Calculated properties

With LDA, we obtain for NaZnAs in P4/nmm (+2.25% biaxial strain in the (001) plane) a lowest zone-center optical phonon frequency (negative if imaginary) of 63.18 cm-1.
With SevenNet-l3i5 (machine-learned potential), we obtain for Ga2Al2GeO8 in Cm a lowest zone-center optical phonon frequency (negative if imaginary) of 119.6 cm-1.